Task: estimate the rev-vdW-DF2 result for atomic Cl adsorbed on Co/Si-terminated CoSi(100) precovered with 3.4 CH2CHCH2 per nm² (1.17 nm² cell).
Answer: shortest Cl-Co distance (adsorbate Cl, surface Co) 2.24 Å

Q: What does r2SCAN-D4/SMD//B3LYP-D4 give for the HF-mediated oxidation of the Si-Si linkage of cluster SiH$_{2}$F-SiH$_{3}$ (silicon model) by peracetic acid in H2O (3 further explicit waters, etchant at 1 mol/L, its parts already together, multistep oxidation) (remark: this method missed its lab check)?
A: The Gibbs free energy barrier at 25 °C (largest rise from the reactants or any preceding minimum) is 32.4 kJ mol⁻¹ and the log10 of the Eyring rate constant per bond (s⁻¹) at 25 °C and 1 M preassociated etchant is 7.1.

Task: estimate the GGA-PBEsol result for the band of the Al-O stretch of OH bonded to Al and Hf (mixed with the rock of CH2 bonded to Al and C; one mode per cell) at the reacting site after the step O-H* + AlEt3 → O-AlEt2* + C2H6 on hydroxylated monoclinic HfO$_{2}$(-111) slab carrying 2.3 bridging and 2.3 terminal OH groups per square nanometer (1.3 nm² cell) (remark: such values missed their lab check in r2SCAN+rVV10; the product may have lower forms).
Answer: harmonic normal-mode frequency 599 cm⁻¹

Q: What does RPBE ΔSCF on r2SCAN+rVV10 geometries give for an N atom (in C2H6N; bonded to 2 C, and to Ti of the surface) of the adsorbed product of the step HfCp(NMe2)3 → Hf(C5H5)(NMe2)2* + NMe2* on bare TiN (100) substrate (coverage 0.86 per nm²) (remark: not checked against measurements; the program warned about the relaxation's electronic state; the product may have lower forms; the hole is probably overscreened in this small cell)?
A: The core-level N 1s binding-energy shift (relative to N bonded to 2 C and Hf in gaseous HfCp(NMe2)3, a mean over 3 such atoms, after adding the adsorbate-free surface's work function) is -2.26 eV.

Q: What does ωB97M-V//ωB97X-D3(BJ) give for the gas-phase protolysis Pt(MeCp)(CH3)3 + PH3 → Pt(MeCp)(CH3)2(PH2) + CH4 (remark: this method missed its lab check on transition metals' reaction enthalpies)?
A: The ΔH$_{rxn}$ at 298 K is -85.3 kJ mol⁻¹, the ΔG$_{r}$ at 1 bar and 100 °C is -81.2 kJ mol⁻¹, the ΔG$_{r}$ at 1 bar and 200 °C is -80.4 kJ mol⁻¹, the ΔG$_{r}$ at 1 bar and 300 °C is -79.6 kJ mol⁻¹ and the ΔG$_{r}$ at 1 bar and 400 °C is -78.8 kJ mol⁻¹.

Task: estimate the HSE06 on r2SCAN geometries result for an O atom (bonded to 4 Zn; 3.08 Å from the defect) at an O vacancy (charge 0; the missing O was bonded to 2 Ga and 1 Zn; nearest metals Ga at 1.5 Å, Ga at 1.7 Å, Zn at 2.0 Å, Zn at 3.5 Å and Ga at 3.6 Å) in a-InGaZnO (In:Ga:Zn = 1:1:2) (remark: such values missed their lab check; a learned potential made the glass).
Answer: ¹⁷O C_Q 2.07 MHz

Q: What does HSE06-D3(BJ)//r2SCAN+rVV10 give for the reaction O-H* + GeF4 → O-GeF3* + HF (first ligand exchange) on hydroxylated Al$_{2}$O$_{3}$(0001) of the α phase, with 15.3 bridging OH groups per nm² (1.37 nm² cell) (remark: r2SCAN+rVV10 missed its lab check on barriers; the path ends above the lowest product, and the step's own rise may be far lower)?
A: The maximum rise in energy from any state to a later one on the full reaction and desorption profile is 0.99 eV.

Q: What does B3LYP-D4/C-PCM give for the fourth intermediate in the aqueous cleavage of the Si-N bond of SiF2-NH in the ring SiF2NH(SiH2NH)2 (a cluster model of silicon nitride) by water (helped by H3PO4) (3 further explicit waters, etchant at 1 mol/L, associative path; at this point: adduct)?
A: The r(Si–N_leaving) is 1.960 Å.